{"formula": "CH₃C(CH₂)CH₃ loss from adsorbed Cu(CH₃C(CH₂)CH₃) to give Cu* + CH₃C(CH₂)CH₃* on Al/Cu-terminated η2-CuAl(001) (b < c < a setting)", "xc": "harmonic transition-state theory on optB88-vdW//rev-vdW-DF2", "remark": "the same calculation in rev-vdW-DF2 missed its lab check on barriers", "log10 of the forward rate constant in s⁻¹ (200 °C)": 3.4, "log10 of the forward rate constant in s⁻¹ (300 °C)": 5.1, "log10 of the forward rate constant in s⁻¹ (400 °C)": 6.3, "log10 of the backward rate constant in s⁻¹ (300 °C, per site at unit coverages)": 4.2}
{"formula": "HI* + O* → OH* + I* on Mo(110) predosed to 10.7 O per nm²", "case": "1.12 nm² cell", "xc": "harmonic transition-state theory on RPBE//rev-vdW-DF2", "remark": "the layer has a lower arrangement that the search missed", "log10 of the forward rate constant in s⁻¹ (200 °C, per site at unit coverages)": 2.6, "log10 of the forward rate constant in s⁻¹ (300 °C, per site at unit coverages)": 4.4, "log10 of the forward rate constant in s⁻¹ (400 °C, per site at unit coverages)": 5.6, "log10 of the backward rate constant in s⁻¹ (300 °C, per site at unit coverages)": -2.5}
{"formula": "reaction Ru(C2H5)Cp(CO)2* → Ru(cyclo[CCHCHCHCH])(C2H5)(CO)2* + H* on Ru(0001) precovered with 7.5 NH per nm²", "case": "1.59 nm² cell", "xc": "harmonic transition-state theory on r2SCAN+rVV10//rev-vdW-DF2", "remark": "the same calculation in rev-vdW-DF2 missed its lab check on clean surfaces' barriers; the layer has a lower arrangement that the search missed; may be too fast, as any rise to the separated fragments isn't counted", "log10 of the forward rate constant in s⁻¹ (200 °C)": 8.9, "log10 of the forward rate constant in s⁻¹ (300 °C)": 9.5, "log10 of the forward rate constant in s⁻¹ (400 °C)": 9.9, "log10 of the reaction probability per collision from the gas (300 °C, if the layer doesn't block it)": 0.0}
{"formula": "reaction H2* + Br* → HBr* + H* on Al-terminated D023-ZrAl3(110)", "xc": "harmonic transition-state theory on r2SCAN+rVV10//rev-vdW-DF2", "remark": "the same calculation in rev-vdW-DF2 missed its lab check on barriers; the saddle has no imaginary mode on a rigid slab", "log10 of the forward rate constant in s⁻¹ (200 °C, per site at unit coverages)": -6.6, "log10 of the forward rate constant in s⁻¹ (300 °C, per site at unit coverages)": -3.8, "log10 of the forward rate constant in s⁻¹ (400 °C, per site at unit coverages)": -1.8, "log10 of the backward rate constant in s⁻¹ (300 °C, per site at unit coverages)": 11.1}
{"formula": "splitting of surface-bound SiH₃N(CH₃)₂ into adsorbed SiH₂N(CH₃)₂ and one hydrogen adatom on the silicon-terminated (111) face of C54-structure TiSi₂ precovered with 8.8 extra silicon atoms per square nanometer", "case": "1.36 nm² cell", "xc": "harmonic transition-state theory on rev-vdW-DF2", "remark": "this method missed its lab check on clean surfaces' barriers", "log10 of the forward rate constant in s⁻¹ (200 °C)": 5.5, "log10 of the forward rate constant in s⁻¹ (300 °C)": 6.6, "log10 of the forward rate constant in s⁻¹ (400 °C)": 7.4, "log10 of the backward rate constant in s⁻¹ (300 °C, per site at unit coverages)": 3.3, "log10 of the reaction probability per collision from the gas (300 °C)": -4.1}
{"formula": "reaction Al(iPr-amd)(C2H5)2* → Al(iPr-amd)(C2H5)* + C2H5* on Al-terminated Ni2Al3(10-11)", "case": "iPr-amd: N,N'-diisopropylacetamidinate", "xc": "harmonic transition-state theory on rev-vdW-DF2", "remark": "this method missed its lab check on barriers", "log10 of the forward rate constant in s⁻¹ (200 °C)": 3.2, "log10 of the forward rate constant in s⁻¹ (300 °C)": 4.9, "log10 of the forward rate constant in s⁻¹ (400 °C)": 6.1, "log10 of the backward rate constant in s⁻¹ (300 °C, per site at unit coverages)": -4.7, "log10 of the reaction probability per collision from the gas (300 °C)": -2.5}
{"formula": "the reaction HF* → F* + H* on Rh(100)", "xc": "harmonic transition-state theory on optB88-vdW//rev-vdW-DF2", "remark": "the same calculation in rev-vdW-DF2 missed its lab check on barriers", "log10 of the forward rate constant in s⁻¹ (200 °C)": 8.6, "log10 of the forward rate constant in s⁻¹ (300 °C)": 9.1, "log10 of the forward rate constant in s⁻¹ (400 °C)": 9.5, "log10 of the backward rate constant in s⁻¹ (300 °C, per site at unit coverages)": 6.1, "log10 of the reaction probability per collision from the gas (300 °C)": -2.4}
{"formula": "reaction H₂O* + Cl* → HCl* + OH* on Al-terminated NiAl(100)", "xc": "harmonic transition-state theory on rev-vdW-DF2", "remark": "this method missed its lab check on barriers; freeing the products takes more than this barrier; a lower minimum lies just before the saddle; no saddle, and the path may rise further; a reactant or product has no intact minimum", "log10 of the forward rate constant in s⁻¹ (200 °C, per site at unit coverages)": 5.0, "log10 of the forward rate constant in s⁻¹ (300 °C, per site at unit coverages)": 6.4, "log10 of the forward rate constant in s⁻¹ (400 °C, per site at unit coverages)": 7.4}
{"formula": "dissociation of adsorbed HfHNCl into adsorbed HfHCl and N on Hf/N-terminated HfN(100)", "xc": "harmonic transition-state theory on rev-vdW-DF2", "remark": "this method missed its lab check on barriers", "log10 of the forward rate constant in s⁻¹ (200 °C)": -20.0, "log10 of the forward rate constant in s⁻¹ (300 °C)": -14.3, "log10 of the forward rate constant in s⁻¹ (400 °C)": -10.3, "log10 of the backward rate constant in s⁻¹ (300 °C, per site at unit coverages)": 8.1}
{"formula": "reaction TiCpCl3* + SiCl3* → TiCpCl2* + SiCl4* on Si/Ti-terminated Ti5Si3(0001)", "xc": "harmonic transition-state theory on r2SCAN+rVV10//rev-vdW-DF2", "remark": "the same calculation in rev-vdW-DF2 missed its lab check on barriers; run without spin, with rev-vdW-DF2's change with spin added; the program warned about an electronic state; close to its periodic image, so may depend on the cell's size; only an estimate, as no saddle converged", "log10 of the forward rate constant in s⁻¹ (200 °C, per site at unit coverages)": -8.1, "log10 of the forward rate constant in s⁻¹ (300 °C, per site at unit coverages)": -4.3, "log10 of the forward rate constant in s⁻¹ (400 °C, per site at unit coverages)": -1.6}
{"formula": "decomposition of SiHCl₃* to SiHCl₂* + Cl* over Ni/Si-terminated NiSi(111) in the presence of coadsorbed CO (8.6 nm⁻²)", "case": "1.16 nm² cell", "xc": "harmonic transition-state theory on rev-vdW-DF2", "remark": "this method missed its lab check on clean surfaces' barriers; the surface itself rearranges; the barrier may be too high, as the path starts above the reactants' lowest state; the layer rearranges into a higher form than its reference, and a lower one may exist; further bonds break past the saddle", "log10 of the forward rate constant in s⁻¹ (200 °C)": -12.1, "log10 of the forward rate constant in s⁻¹ (300 °C)": -7.8, "log10 of the forward rate constant in s⁻¹ (400 °C)": -4.8}
{"formula": "adsorbed AlCl₃I → adsorbed AlCl₂I + adsorbed Cl on θ-CuAl₂(101) with Al/Cu termination", "xc": "harmonic transition-state theory on RPBE//rev-vdW-DF2", "log10 of the forward rate constant in s⁻¹ (200 °C)": 12.5, "log10 of the forward rate constant in s⁻¹ (300 °C)": 12.5, "log10 of the forward rate constant in s⁻¹ (400 °C)": 12.5, "log10 of the backward rate constant in s⁻¹ (300 °C, per site at unit coverages)": 6.0}
{"formula": "the reaction CH2OH* → CH2* + OH* on Ir(100)", "xc": "harmonic transition-state theory on optB88-vdW//rev-vdW-DF2", "remark": "the same calculation in rev-vdW-DF2 missed its lab check on barriers", "log10 of the forward rate constant in s⁻¹ (200 °C)": 6.9, "log10 of the forward rate constant in s⁻¹ (300 °C)": 7.9, "log10 of the forward rate constant in s⁻¹ (400 °C)": 8.7, "log10 of the backward rate constant in s⁻¹ (300 °C, per site at unit coverages)": 2.3}
{"formula": "reaction SiH₂Cl₂* → SiH₂Cl* + Cl* on Si-terminated PtSi(011) (axes b < a < c) precovered with 17.7 Pt per nm²", "case": "1.58 nm² cell", "xc": "harmonic transition-state theory on optB88-vdW//rev-vdW-DF2", "remark": "the same calculation in rev-vdW-DF2 missed its lab check on clean surfaces' barriers; an adsorbed state may be short-lived; it may split as it lands; the path may rise further; only an estimate, as no saddle converged; further bonds break past the saddle", "log10 of the forward rate constant in s⁻¹ (200 °C)": 11.4, "log10 of the forward rate constant in s⁻¹ (300 °C)": 11.6, "log10 of the forward rate constant in s⁻¹ (400 °C)": 11.7}
{"formula": "Ru(C₆H₆)* → Ru* + C₆H₆* step on a RuAl(100) surface terminated by Al and precovered with 9.3 Al atoms per nm²", "case": "1.07 nm² cell", "xc": "harmonic transition-state theory on r2SCAN+rVV10//rev-vdW-DF2", "remark": "the same calculation in rev-vdW-DF2 missed its lab check on clean surfaces' barriers; only an estimate, as no saddle converged", "log10 of the forward rate constant in s⁻¹ (200 °C)": -3.5, "log10 of the forward rate constant in s⁻¹ (300 °C)": -0.5, "log10 of the forward rate constant in s⁻¹ (400 °C)": 1.6, "log10 of the backward rate constant in s⁻¹ (300 °C, per site at unit coverages)": 10.1}
{"formula": "SiF(ads) + H(ads) → HF(ads) + Si(ads) on Co/Si-terminated CoSi₂(110)", "xc": "harmonic transition-state theory on rev-vdW-DF2", "remark": "this method missed its lab check on barriers", "log10 of the forward rate constant in s⁻¹ (200 °C, per site at unit coverages)": -10.5, "log10 of the forward rate constant in s⁻¹ (300 °C, per site at unit coverages)": -6.3, "log10 of the forward rate constant in s⁻¹ (400 °C, per site at unit coverages)": -3.4, "log10 of the backward rate constant in s⁻¹ (300 °C, per site at unit coverages)": 8.2}
{"formula": "dissociation of adsorbed CH₃CH₂OH into adsorbed CH₃CH₂O and H on Pt(111)", "xc": "harmonic transition-state theory on optB88-vdW//rev-vdW-DF2", "remark": "the same calculation in rev-vdW-DF2 missed its lab check on barriers", "log10 of the forward rate constant in s⁻¹ (200 °C)": 4.6, "log10 of the forward rate constant in s⁻¹ (300 °C)": 6.0, "log10 of the forward rate constant in s⁻¹ (400 °C)": 6.9, "log10 of the backward rate constant in s⁻¹ (300 °C, per site at unit coverages)": 10.2, "log10 of the reaction probability per collision from the gas (300 °C)": -4.2}
{"formula": "Al(CH₃)Cl₂* fragmentation step giving AlCl₂* + CH₃* on an Co(0001) slab", "xc": "harmonic transition-state theory on optB88-vdW//rev-vdW-DF2", "remark": "the same calculation in rev-vdW-DF2 missed its lab check on barriers; a bond is so stretched that an adsorbate may be little more than its pieces; the barrier may be far too high, as the path may not begin at the reactant's lowest pose; no saddle, as the path falls straight to the products", "log10 of the forward rate constant in s⁻¹ (200 °C)": 8.1, "log10 of the forward rate constant in s⁻¹ (300 °C)": 8.7, "log10 of the forward rate constant in s⁻¹ (400 °C)": 9.2}
{"formula": "the reaction HfCp2* + H* → Hf(Cp)* + CpH* on Si-terminated HfSi(210) (axes b < c < a)", "xc": "harmonic transition-state theory on optB88-vdW//rev-vdW-DF2", "remark": "the same calculation in rev-vdW-DF2 missed its lab check on barriers; the saddle is only one stage's, and another may be higher; a lower path, on which other bonds change too, may exist; DFT didn't follow the whole path", "log10 of the forward rate constant in s⁻¹ (200 °C, per site at unit coverages)": -1.5, "log10 of the forward rate constant in s⁻¹ (300 °C, per site at unit coverages)": 1.2, "log10 of the forward rate constant in s⁻¹ (400 °C, per site at unit coverages)": 3.1, "log10 of the backward rate constant in s⁻¹ (300 °C, per site at unit coverages)": 5.7}